Computed values

PBEsol predicts that randomly placed interstitial H atoms in Cu (Fm-3m) (concentration of 5.8 per 100 host sites) has a DOS at EF of 0.29 states/(eV atom). transition-state theory on ωB97M-V//r²SCAN+rVV10 predicts that the reaction O-H* + HfCp(NMe2)3 → O-Hf(C5H5)(NMe2)2* + HNMe2 (HfCp(NMe2)3 = (cyclopentadienyl)tris(dimethylamido)hafnium) at a full inhibitor layer of butanoic acid (bound by nPrCOOH + OH* → C4H7O2* + H2O; 3.4 per nm²) on amorphous SiO2 with 4.1 OH per nm² (1.45 nm² cell, gas at 10 Pa) (remark: not checked against measurements; from a constrained structure, not a true saddle; one patch of a glass that a learned potential made; the separated products may be too high; the slab has a lower form; with estimated vibrations) has a log10 of the net turnover frequency in s⁻¹ at 150 °C, neglecting competing reactions of -5.2, a log10 of the net turnover frequency in s⁻¹ at 250 °C, neglecting competing reactions of -5.2 and a log10 of the net turnover frequency in s⁻¹ at 350 °C, neglecting competing reactions of -5.1.